First-principles data

Mg1 O2 Zn1 [I41/amd]; PBE; net magnetization 0.00 Bohr magnetons per atom
Ca1 Ni5 [P6/mmm], u: 6.9, double counting: fixed, kelvin: 600; PBEsol+DMFT at 600 K with U = 6.9 eV and a fixed double counting, paramagnetic; paramagnetic DMFT band gap 0.0 eV; DMFT quasiparticle mass enhancement m*/mb 1.8; Sommerfeld parameter γ per f.u. in dynamical mean-field theory (DMFT) 39.1 mJ/(mol K²); DMFT long-time local moment along one axis in the paramagnetic state, maximum over sites 0.3 μB; highest DMFT-calculated instantaneous local moment along the quantization axis 1.01 μB
Ge1 O6 Si2 [I-42d]; r2SCAN; D_calc 2.75 g/cc; E_hull (compound itself excluded from the hull) 40 meV/atom; cohesive energy (E_coh) 5.94 eV per atom
Mn2 O5 Sr2 [Amm2]; r2SCAN+U; D_calc 4.98 g/cc; E_hull (compound itself excluded from the hull) 97 meV/atom
I6 Mg2 Zr1 [P3m1]; r2SCAN+rVV10; net magnetization 0.00 Bohr magnetons per atom
Fe4 Ge2 Lu1 [Pnnm]; r2SCAN; D_calc 8.81 g/cc; cohesive energy (E_coh) 4.67 eV per atom; DOS at the Fermi level 0.45 per eV per atom
Li1 Na1 S1 [Pnma]; HSE06; calculated minimum direct band gap 4.41 eV
Pt2 Si2 Y1 [P4/nmm]; r2SCAN; D_calc 10.36 g/cc; E_hull (compound itself excluded from the hull) -70 meV/atom; cohesive energy (E_coh) 6.13 eV per atom; DOS at the Fermi level 0.44 per eV per atom